Computed values

r²SCAN predicts that mu-Nb7Co6 (under 12 GPa pressure) has a cell parameter a of 4.871 Å, a lattice parameter c of 25.45 Å, a density ρ of 9.563 g/cm³, a mean NN distance of 2.486 Å, a smallest first-neighbour distance of niobium of 2.459 Å and a longest Nb bond length in the first coordination shell of 3.091 Å.
r²SCAN predicts that Ge4Si3C [R3m] has a cell parameter a of 3.773 Å, a lattice parameter c of 36.95 Å, a density ρ of 4.230 g/cm³, a mean NN distance of 2.219 Å, a smallest first-neighbour distance of germanium of 2.260 Å and a longest Ge bond length in the first coordination shell of 2.451 Å.
r²SCAN predicts that In2Ga2P3As [R3m] has a cell parameter a of 4.054 Å, a lattice parameter c of 39.82 Å, a density ρ of 4.720 g/cm³ and a mean NN distance of 2.422 Å.
r2SCAN+D3(BJ) gives C8H6O4 [P-1] (under 2 GPa pressure) a cell parameter a of 6.361 Å, a cell parameter along the b axis of 6.850 Å, a lattice parameter c of 7.857 Å, a density ρ of 1.835 g/cm³, a mean NN distance of 1.171 Å and a smallest first-neighbour distance of carbon of 1.075 Å.
r²SCAN predicts that BaCaMnCoO5 [I4/mmm] (+1% [001] uniaxial strain) has a cell parameter a of 5.476 Å, a lattice parameter c of 14.92 Å, a density ρ of 5.511 g/cm³, a mean NN distance of 2.070 Å, a smallest first-neighbour distance of oxygen of 1.911 Å and a longest O bond length in the first coordination shell of 1.997 Å.
GGA-PBEsol gives wurtzite ZnS [P63mc] (-3% biaxial strain in the (11-20) plane) a cell parameter a of 3.724 Å, a lattice parameter c of 6.020 Å, a density ρ of 4.352 g/cm³, a mean NN distance of 2.289 Å, a smallest first-neighbour distance of zinc of 2.289 Å and a longest Zn bond length in the first coordination shell of 2.305 Å. In experiments on unstrained ZnS (wurtzite 2H, P63mc), the density is 4.09 g/cm³ (X-ray density). In experiments on unstrained ZnS (wurtzite, P63mc), a = 3.814, c = 6.257 Å.
HSE gives Ba4Mg4AsP3O2 [Amm2] a cell parameter a of 6.151 Å, a cell parameter along the b axis of 6.151 Å, a lattice parameter c of 16.73 Å, a density ρ of 4.440 g/cm³, a mean NN distance of 2.523 Å and a smallest first-neighbour distance of oxygen of 2.175 Å.
r²SCAN gives Hf2Ir2Co2ZnIn [P-4m2] a cell parameter a of 4.439 Å, a lattice parameter c of 6.277 Å, a density ρ of 13.95 g/cm³ and a mean NN distance of 2.702 Å.